Q: What does PBEsol on HSE06 geometries give for Ca on Al's site next to interstitial H in wurtzite AlN (P63mc) (charge +1, spin 1/2, about C1 symmetry, nucleus: Al with 4 N at 1.85 to 1.91 Å, 1.91 Å from the atom with the most spin)?
A: The quadrupole coupling constant C_Q(²⁷Al) is 4.94 MHz and the net unpaired spin inside the atomic Voronoi polyhedron is -0.002 electrons.